Computed values

Task: estimate the PW91 result for a Ga_Li center (site 2 of 2) in NaBaLi4Si2 (space group Pmm2, no. 25) (25% Ga).
Answer: density of states within about 0.4 eV of the Fermi energy 0.279 states/eV per atom